Computed values

crystal, symmetry, case, theory, remark, result
trigonal HfCuZn, "P31m, no. 157", -, r²SCAN+SOC, -, density of states within about 0.4 eV of the Fermi level 0.560 states/eV per atom
Hg2CuTi-type Mn2CoGa, -, "Ag_Mn (next to 4 Co and 4 Mn), 1/16 substitution", PBEsol, doubtful, substitution energy 2.07 eV
NiPt, -, "thin (001)-oriented layer, ≈8-Å-thick layer", r2SCAN, -, density of states within about 0.2 eV of the Fermi level 1.188 states/eV per atom; spin polarisation near the Fermi level -67.08 %; largest spin moment on one atom 0.958 μB
Pt4Pd3Al, Fmmm, -, SevenNet-l3i5 (machine-learned potential), -, volume 15.3 Å³/atom
(11-20) rhombohedral SrCaPtAl surface, "R3m, no. 160", slab thickness = 12.9 Å, TM, -, density of states within about 0.2 eV of the Fermi level 0.833 states/eV per atom
(001) tetragonal Zr5Se4 surface, "I4/m, no. 87", slab thickness = 7.2 Å, r2SCAN, -, mean distance to the nearest neighbour 2.687 Å; distance between the film's outermost nuclei 5.726 Å; shortest distance between two atoms 2.606 Å
tetragonal TaFeIrAl, "I-4m2, no. 119", "Sn_Al, 1/8 substitution", PBEsol+DMFT, -, largest lasting moment of a d shell in the paramagnet 1.412 μB; largest instantaneous moment of a d shell 2.013 μB
hexagonal Y2AuCuSi2, "P-6m2, no. 187", -, r²SCAN+SOC, -, density of states within about 0.2 eV of the Fermi level 0.399 states/eV per atom
B8P6SbAs, Amm2, -, r2SCAN, -, volume 12.6 Å³/atom
YScPd4Sn2, R-3m, "(11-20) surface, 11.6 Å film", r2SCAN, -, density of states within about 0.2 eV of the Fermi level 0.466 states/eV per atom
monoclinic Ba3Cu2Si4, "C2/m, no. 12", "neutral Si_i, simulation box of 27 atoms", PBEsol, -, density of states within about 0.4 eV of the Fermi level 0.466 states/eV per atom
orthorhombic Ti5Pt3, "Cmmm, no. 65", "neutral Vac_Pt (next to 4 Pt and 8 Ti), simulation box of 32 atoms", HISS, -, density of states within about 0.4 eV of the Fermi level 0.730 states/eV per atom
CdGeO3 perovskite, -, "Si_Ge, 1/8 substitution", r²SCAN+rVV10, -, substitution energy -2.61 eV
(10-10) hexagonal ScRhAs surface, "P-62m, no. 189", slab thickness = 22.7 Å, HSE03, -, work function 3.52 eV
monoclinic ordered Sn1.5Si1.5N4, "C2, no. 5", "Al_Si (site 2 of 2), 1/6 substitution", r²SCAN+rVV10, doubtful: it includes the strain energy of another functional's geometry, substitution energy 0.32 eV
monoclinic In5GaP3As3, "Pm, no. 6", "neutral Ga_P (site 2 of 3), simulation box of 24 atoms", r2SCAN, -, mean outward shift of the defect site's first shell of neighbours 0.054 Å; largest shift of a host atom 0.076 Å